Simulation summary

Q: What does DFT-r2SCAN give for the (100) face of tetragonal CaGa2Pt2 (I4/mmm, No. 139) (4.1 Å thick)?
A: The work function is 3.70 eV.

Q: What does DFT-HSE06 give for the (110) surface of Pt5Ge2 (C2/c) (9.9 Å film)?
A: The work function is 5.31 eV.

Q: What does optPBE-vdW give for the (110) face of orthorhombic NbReS2Te2 (Imm2, No. 44) (15.3 Å thick)?
A: The work function is 4.88 eV.

Q: What does DFT-r2SCAN give for the (001) face of monoclinic AsRuSb (P21/c, No. 14) (11.4 Å thick)?
A: The work function is 4.72 eV.